Simulation summary

| crystal | space group | case | experimental value | functional | remark | calculated band gap [eV] |
|---|---|---|---|---|---|---|
| RhCo3 (3 1 1) | #221 | 4.3 Å thin film | - | hybrid DFT (HSE06) | - | 0.00 |
| Cs2KRhCl6 (1 1 0) | #225 | 11.2 Å thin film | - | SG4 | - | 1.28 |
| CsLiI2 (1 0 0) | #129 | 11.0 Å thin film | - | rev-vdW-DF2 | - | 3.56 |
| Ga2Ti2O7 | #14 | - | - | hybrid DFT (HSE06) | - | 5.21 |
| CsTl2NbTe4 | I-42m | (001) surface, 4.5 Å film | - | DFT (LDA) | - | 1.86 |
| TaIr5 (1 0 0) | #65 | 7.7 Å thin film | - | DFT (PBEsol) | - | 0.00 |
| V3PO7 | - | slab model of the (11-20) surface, thickness ≈ 8 Å, indices referred to the ordered cell | - | HISS | doubtful: the k-points may have missed a band edge, or a crossing of bands | 3.41 |
| TiSnS4 (0 0 1) | #14 | 9.1 Å thin film | - | r2SCAN+SOC | - | 0.38 |
| Cu2SiS3 | #44 | - | Cu2SiS3 (phase not stated): band gap = 2.56 eV | hybrid DFT (HSE06) | - | 1.22 |
| TiRuO3 (1 1 0) | #11 | 10.8 Å thin film | - | PBEsol+U | - | 0.46 |
| Cu2ZrSSeTe (0 0 1) | #12 | 21.1 Å thin film | - | HSEsol | - | 0.95 |
| In5P4Sb | I-4 | - | - | DFT (PBEsol) | - | 0.36 |